{"formula": "PdAu6", "sg": "P4/mmm", "case": "Pd_i (q = 0) defect, 28-atom cell, Au-rich growth conditions", "xc": "PET-MAD-S 1.6 (machine-learned potential)", "E_f [eV]": -0.9}
{"formula": "Ba2ZnSn", "sg": "P21/m", "case": "Sb_Sn defect, site fraction 1/8", "xc": "MACE-MPA-0 (machine-learned potential)", "remark": "doubtful: it relaxed to a cell whose proportions differ from the given one's by over 8%", "substitution energy E_sub [eV]": -0.9}
{"formula": "Sc2HfN2", "sg": "R-3m", "xc": "optB88-vdW", "electronic DOS in a window of about ±0.4 eV centered on the Fermi energy [states/eV per atom]": 0.580}
{"formula": "KSeO4F", "sg": "P-1", "xc": "r2SCAN meta-GGA", "remark": "doubtful", "directionally averaged hole effective mass (harmonic mean) [m0]": 7.393}